DFT results

compound, system, method, remark, result
CHC* → C2* + H* on Ru(10-15), -, optB88-vdW//rev-vdW-DF2, the same calculation in rev-vdW-DF2 missed its lab check, energy barrier for the surface reaction from the adsorbed initial state 0.81 eV
B2* → 2 B* on the Si-terminated (111) surface of CoSi2, -, RPBE//rev-vdW-DF2, "the saddle has no imaginary mode on a rigid slab; the barrier may be too low, as DFT didn't follow the whole path", energy barrier for the surface reaction from the adsorbed initial state 1.58 eV
reaction Ni(iPr-amd)2* → Ni(CH3CH(CH3)NC(CH3)NC(CH3)CH3)(iPr-amd)* + H* on Al/Ni-terminated NiAl(110) precovered with 0.6 iPr-amd per nm², "1.64 nm² cell, iPr-amd: N,N'-diisopropylacetamidinate", r2SCAN+rVV10//rev-vdW-DF2, the same calculation in rev-vdW-DF2 missed its lab check on clean surfaces' barriers, energy barrier for the surface reaction from the adsorbed initial state 1.08 eV; E_TS − E(gas-phase reactant) -0.06 eV
SiClI(ads) → SiI(ads) + Cl(ads) on Si-terminated IrSi(011) (axes b < a < c), -, rev-vdW-DF2, this method missed its lab check, energy barrier for the surface reaction from the adsorbed initial state 0.46 eV